First-principles data

Calculations on neutral antisite Se on the Pt sublattice in a sheet of PtSe2 (36-atom supercell) with PBE yield a height between the outermost atoms of 2.814 Å, a mean outward shift of the defect site's first shell of neighbours of 0.142 Å and a largest shift of a host atom of 0.144 Å.
With r2SCAN, we obtain for a neutral Ar interstitial in WO3 (Pm-3m) (32-atom cell) a largest shift of a host atom of 0.051 Å.
With vdW-DF-cx, we obtain for an atomically thin sheet of S4TaW (Cm, monoclinic) (4-layer) a computed band gap of 0.0 eV.
Calculations on Ge2PbSSe3Sn (Cm, monoclinic) with optB86b-vdW (remark: doubtful: it includes the strain energy of another functional's geometry) yield an energy of mixing from SnPbGe2Se4 and SnPbGe2S4 in the Pm structure of 11.53 meV/atom.
Calculations on epsilon-H2Ti(101) surface (I4/mmm, tetragonal) (5.1 Å thick film) with PET-MAD-S 1.6 (machine-learned potential) yield a surface energy of 1.1 J/m².
Calculations on AlGaIn2N4(11-20) surface (P3m1, trigonal) (6.7 Å thick film) with PBE0@PBE yield a computed band gap of 2.6 eV.
With PBEsol, we obtain for Cd2SSe(110) surface (P4/mmm, tetragonal) (8.3 Å thick film) a surface energy of 0.3 J/m².
Calculations on Sn substituting for Sb in rock-salt YSb (Fm-3m) (6.25% Sn) with PBEsol yield a density of states within about 0.4 eV of the Fermi level of 0.212 states/eV per atom.
Calculations on a neutral vacancy on the N sublattice (site 3 of 4) in MoN6W5 (Pmm2, orthorhombic) (24-atom supercell) with revPBE yield a density of states within about 0.4 eV of the Fermi level of 0.459 states/eV per atom.
Calculations on Mo3N4Ti (P-6m2, hexagonal) (at a (0001) biaxial strain of +1.5%) with PBE yield a lattice constant a of 2.899 Å and a lattice constant c of 11.25 Å.
With r2SCAN, we obtain for a N atom occupying an O lattice site (site 6 of 10) in O10Ta3V (Pm, monoclinic) (N doping level: 10%) a net spin moment of the cell of 1 μB.
Calculations on B20 CoSi(001) surface (6.6 Å thick film) with PBE yield a work function of 4.5 eV. Experimentally, CoSi (P213) has a work function of 4.87 eV (polycrystal).
With PBE, we obtain for CrGe2Si2W(010) surface (Amm2, orthorhombic) (6.9 Å thick film) (remark: doubtful) a work function of 4.3 eV.
With PBEsol, we obtain for AuCu3Sn4(10-10) surface (P-3m1, trigonal) (7.2 Å thick film) a surface energy of 0.9 J/m².
With PBE+D3(BJ), we obtain for an atomically thin sheet of GaTaTe4 (P2/m, monoclinic) (3-layer) a mean distance to the nearest neighbour of 2.746 Å, a height between the outermost atoms of 16.27 Å and a mean spacing of the layers of 6.366 Å.
Calculations on an atomically thin sheet of S3SeSn2 (Cm, monoclinic) (3-layer) with PBE+D3 (remark: doubtful) yield an electron affinity of 5.3 eV.
Calculations on Cu2ZrP2 (P-3m1) with WC yield a density of states within about 0.2 eV of the Fermi level of 0.143 states/eV per atom.
Calculations on Ag2Ti2SiGe (Pmn21) with PBEsol yield a formation energy of -0.3 eV per atom.
With PBE, we obtain for O2Rh(001) surface (P4_2/mnm, tetragonal) (9.3 Å thick film) a work function of 5.5 eV.
With LDA, we obtain for Si2TiZr(100) surface (Pmn2_1, orthorhombic) (7.4 Å thick film) a work function of 4.0 eV.
Calculations on InN4Sc2Y(100) surface (I4/mmm, tetragonal) (4.6 Å thick film) with PET-OMAD-S (machine-learned potential) yield a surface energy of 1.0 J/m².
With r2SCAN+rVV10, we obtain for the (100) surface of LaMnAs (P4/nmm) (4.0 Å film) (remark: doubtful) a work function of 2.8 eV.
Calculations on the (111) surface of L12 Au3Ag (Pm-3m) (4.7 Å film) with PET-OMAD-S (machine-learned potential) yield a surface energy of 1.0 J/m².
With LDA, we obtain for an atomically thin sheet of HfPt3S3Se5 (Pm, monoclinic) (1 monolayer) (remark: doubtful) an ionization energy of 5.5 eV.